First-principles data

Q: What does MACE-MPA-0 (machine-learned potential) give for Ba3Zr2PbO9 (P-3m1, trigonal)?
A: The bulk modulus K is 132 GPa.

Q: What does r2SCAN give for gadolinium replacing vanadium in D022 VAl3 (1-in-9 replacement)?
A: The DOS near E_F (about ±0.4 eV) is 0.283 states/eV per atom and the electron spin polarization in an energy window around E_F is -15.14 %.

Q: What does AM05 give for a neutral lead-on-tellurium antisite defect in ordered PbS0.5Se0.25Te0.25 (C2, monoclinic) (32-atom supercell, referenced to the pure elements) (remark: doubtful: it includes the strain energy of another functional's geometry)?
A: The formation energy E_f is 2.41 eV.

Q: What does LDA give for P substituting for Se (site 3 of 4) in Sn5S6Se4 (Cm) (1 in 8) (remark: doubtful)?
A: The net spin magnetic moment per cell is 0.000 Bohr magnetons and the largest single-site spin moment (m_max) is 0.000 Bohr magnetons.

Task: estimate the HISS result for gold replacing silver (site 2 of 4) in AgAl (Fmm2, orthorhombic) (1-in-12 replacement).
Answer: DOS near E_F (about ±0.4 eV) 0.288 states/eV per atom

Task: estimate the PBEsol result for the (010) facet of WRh2 (Pnma, orthorhombic) (6.5-Å-thick slab).
Answer: surface formation energy 2.98 J m⁻²

Task: estimate the r²SCAN+SOC result for CaHg2 (P6/mmm).
Answer: DOS near E_F (about ±0.4 eV) 0.403 states/eV per atom

Task: estimate the HISS result for the (100) facet of Ti3MoN2 (C2/m, monoclinic) (12.7-Å-thick slab).
Answer: theoretical bandgap energy 0.00 eV

Q: What does r2SCAN give for a neutral zirconium vacancy defect (site 3 of 3) in ordered Hf0.25Zr0.75Sb0.5As0.5 (P3m1, trigonal) (periodic cell with 32 atoms)?
A: The DOS near E_F (about ±0.4 eV) is 0.417 states/eV per atom.

Q: What does HSE06 give for antimony replacing sulfur (site 5 of 8) in ordered Mg0.125Cd0.5Zn0.375S (P3m1, trigonal) (1-in-24 replacement) (remark: doubtful: a hybrid seldom loses a moment, so this one has probably kept a false state from its start)?
A: The theoretical largest spacing between adjacent energy levels near the Fermi level is 1.128 eV, the theoretical highest occupied to lowest unoccupied eigenvalue gap is 0.000 eV, the net spin magnetic moment per cell is 0.000 Bohr magnetons and the largest single-site spin moment (m_max) is 0.000 Bohr magnetons.

Q: What does r2SCAN give for CaAgBi (P63mc, hexagonal)?
A: The mean atomic volume is 26.6 Å³/atom.

Task: estimate the r2SCAN result for a neutral tantalum vacancy defect (site 1 of 3) in Ta5Ru6Cu (Immm, orthorhombic) (periodic cell with 24 atoms).
Answer: mean radial shift ⟨Δr⟩ of the defect's first neighbours (negative if inward) 0.003 Å and max. displacement of host atoms 0.093 Å